{"formula": "hexagonal gallium nitride", "case": "beryllium at an interstitial site adjacent to iron replacing gallium, charge +2, spin 5/2, about Cs symmetry, nucleus: Ga with 4 N at 1.94 to 1.96 Å, 3.22 Å from the atom with the most spin, mean of 2 alike", "xc": "DD-PBE0 on HSE06 geometries", "remark": "the isotropic part lacks core polarization", "gallium-69 contact hyperfine constant [MHz]": 5.60, "Ga-69 dipolar hyperfine constant A_dip (A∥ = A_iso + 2A_dip) [MHz]": 1.12}
{"formula": "β-Ga2O3", "sg": "C2/m", "case": "Ag on Ga's site, charge -1, spin 1/2, on the Ga site with 6 O at a mean 2.00 Å, about C1 symmetry, nucleus: Ga with 6 O at 1.90 to 2.09 Å, 3.08 Å from the atom with the most spin", "xc": "HSE06", "remark": "the isotropic part lacks core polarization", "gallium-69 contact hyperfine constant [MHz]": -14.2, "Ga-69 dipolar hyperfine constant A_dip (A∥ = A_iso + 2A_dip) [MHz]": 0.33}